Computed values

According to hybrid DFT (HSE06), an O vacancy with added F near the interface of amorphous Al2O3 on β-Ga2O3(-201) (0.7 Å into the amorphous Al2O3 from interface 2) (remark: one site in one model; shallow levels aren't counted) has a stable charge across the gap of β-Ga2O3 of 1 e.